Simulation summary

MgSc₃Ir₂ [P4/mmm, No. 123] by PET-MAD-S 1.6 (machine-learned potential) -> V/N 19 A^3/atom